DFT results

1. PbSbAsO₆ in P312, #149: DFT (PBE) hole effective mass (harmonic mean over directions) 0.674 m0, G_H 47.47 GPa, Hill-averaged Young's modulus 123.4 GPa, highest zone-center phonon frequency of the computed cell 653.5 cm-1, mixing energy relative to PbSb₂O₆ and PbAs₂O₆ in the P3̄1m structure 12.95 meV/atom, ν_H 0.300
2. W₂Nb (010) in Cmmm, #65, film thickness 6.8 Å: DFT (PBE) computed band gap 0.0 eV
3. GeCr2SiSe6 in R3, sheet, 2 layers: r2SCAN meta-GGA (remark: doubtful) E_vac − E_CBM 4.8 eV
4. TaNb2N3 in P-6m2, neutral Ta vacancy, 24-atom cell: DFT (PBEsol) density of electronic states g(E) within roughly 0.4 eV on either side of the Fermi level 0.280 states/eV per atom
5. BiSbTe₃, Si incorporated on the Sb sublattice in a sheet, with 25% silicon and +0.8% equibiaxial strain in the sheet plane: r2SCAN+D3(BJ) electron work function 5.1 eV
6. Ti2HfCN2 in P-3m1, neutral C vacancy, 24-atom cell, from the pure elements: optB88-vdW defect formation enthalpy ΔH_f 1.8 eV
7. alpha-iron (001), film thickness 11.2 Å: DFT (PBEsol) (remark: doubtful) distance between the top and bottom atomic planes of the slab 9.764 angstrom
8. GaIn₂N₃ (100) in I4̄m2, #119, film thickness 5.2 Å: SCAN E_vac − E_VBM 5.4 eV